AM05 gives Y2Cr2B3 in C2/m (on the lattice of Y2Cr2C3) a DOS within ~0.2 eV of EF of 0.706 states/eV per atom.
vdW-DF-C09 predicts that Nb8Cu intermetallic in I4/mmm, No. 139 has a DOS within ~0.2 eV of EF of 1.042 states/eV per atom.
HSE gives LuZnGe (lutetium zinc germanide) in P6_3/mmc, No. 194 (remark: doubtful: it relaxed to a cell whose proportions differ from the given one's by over 8%; without LO-TO splitting) a highest phonon wavenumber at q = 0 (without LO–TO splitting) of 281 cm-1.
HSEsol predicts that Hg3ZnS4 (mercury zinc sulfide) in P-43m, No. 215 (P-43m order) has a computed bandgap energy of 0.90 eV.